Calculated properties

compound; theory; elastic constant C33 [GPa]; elastic constant C44 [GPa]; elastic constant C66 [GPa]
aragonite-type strontium carbonate; revTPSS; 103; 36.9; 26.0